Simulation summary

* KNaSr3Ir8Si8 (No. 107): DFT-r2SCAN mean surface energy of the equilibrium shape 0.37 J/m², share of the equilibrium shape on its main form of face 83 %, flatness of the equilibrium shape 9.36, elongation of the equilibrium shape 1, sphericity of the equilibrium shape 0.46
* (2 0 1)-oriented BaLaTi2O5N surface (No. 26): DFT-r2SCAN surface energy 1.1 J/m²
* Sc4TeSe2 (No. 63): r2SCAN+rVV10 density 5.02 g/cm³, energy above competing phases 74 meV/atom, cohesive energy 4.94 eV/atom, states at Fermi level 0.50 per eV per atom
* (3 1 0)-oriented La3BSb surface (No. 221): DFT-r2SCAN work function 2.5 eV
* (0001)-oriented CsLiB2C14 surface (No. 187): DFT-r2SCAN (remark: may be polar) surface energy 0.5 J/m²
* Sc3Hf3Ru8Bi2 (Pm-3m), (211) surface: DFT-PBEsol work function 4.0 eV
* Mg15GaSi15BAs32 (No. 1): r2SCANh net magnetic moment 0.0 μB per atom
* TaVAuC (P-3m1): DFT-r2SCAN volume 14 Å³ per atom
* (0 1 1)-oriented AgCr2F7 surface (No. 2): DFT-r2SCAN (remark: may be polar) surface energy 0.7 J/m²
* La3Sc2Si3O9N3 (No. 167): DFT-HSE06 net magnetic moment 0.0 μB per atom
* Sc6Cu2O (No. 14): r2SCAN+rVV10 volume 18 Å³ per atom
* TaNb7O20 (Immm): DFT-r2SCAN formation energy -2.9 eV per atom
* Mg3Ge3V2O12 (No. 12): r2SCAN+U largest atomic moment 1.51 μB, magnetisation 0.00 T, lead of parallel spins over the best other order -61 meV per magnetic atom
* Ag2CuPS4 (No. 111): DFT-HSE06 theoretical band gap 1.1 eV
* GaAl5Se6 (No. 12): r2SCAN+rVV10 shear modulus 19 GPa, Young's modulus 46 GPa
* Re7CN2 (No. 194): DFT-r2SCAN net magnetic moment 0.0 μB per atom